Calculated properties

Ca4RuO6 (calcium ruthenium oxide) in R-3c | r2SCAN | cell length a 9.377 Å | lattice parameter c 11.09 Å | ρ 4.215 g/cm3 | average nearest-neighbor distance 2.148 Å | average nearest-neighbor distance around Ca (CN = 6) 2.418 Å
ordered LaAs0.5Sb0.5 (110) surface in P4/mmm, d_slab = 12.6 Å | HISS+SOC (remark: doubtful: this k-mesh is coarse for a metal) | CBM depth below vacuum 4.01 eV
lanthanum disulfide (100) surface in Pnma, d_slab = 8.0 Å | r2SCAN | CBM depth below vacuum 4.12 eV
V4InC2Sb in P-6m2, Zr_V center (site 2 of 2), substituted fraction x = 1/16 | r2SCAN-L (remark: doubtful: it includes the strain energy of another functional's geometry) | substitution energy -0.47 eV